Q: What does r2SCAN+rVV10 give for layered hexagonal AlN alloyed with Ca and Sn (12.5% and 12.5% of the cation sublattice, respectively), flat layers imposed (stress-free, one quasi-random Al36Ca6Sn6N48 cell)?
A: The Bader charge of Al (average) is 2.51 e, the Bader charge of Sn (average) is 2.12 e, the Bader charge of Ca (average) is 1.40 e and the Bader charge of N (average) is -2.32 e.

Task: estimate the r2SCAN+rVV10 result for layered hexagonal AlN alloyed with Mg and Hf (16.7% and 16.7% of the cation sublattice, respectively), flat layers imposed (clamped to the wurtzite phase's (0001) plane at +3% biaxial strain, one quasi-random Al32Mg8Hf8N48 cell).
Answer: Bader charge of Al (average) 2.52 e, Bader charge of Mg (average) 1.70 e, Bader charge of Hf (average) 2.33 e and Bader charge of N (average) -2.35 e